Computed values

At the ωB97M-V//ωB97X-D3(BJ) level, the gas-phase dissociative ionization e⁻ + Sn(NHMe)4 → Sn(NHMe)3⁺ + NHMe + 2 e⁻ (remark: not checked against measurements) shows a 0 K thermochemical limit for the reaction of 9.02 eV.

According to r²SCAN-D4//ωB97X-D3(BJ), the gas-phase dissociative ionization e⁻ + GaEtCl → GaCl⁺ + C2H5 + 2 e⁻ (remark: not checked against measurements) has a 0 K thermochemical limit for the reaction of 10.52 eV.